r2SCAN run on orthorhombic Ru3RhGa4 intermetallic [#47] finished: bulk resistivity times mean free path along the axis where the product is largest = 12.7 ×10⁻¹⁶ Ω m²